Calculated properties

When Ba7Sr4Ca in P-3m1 is calculated with HSE03, the calculated band gap is 0.0 eV.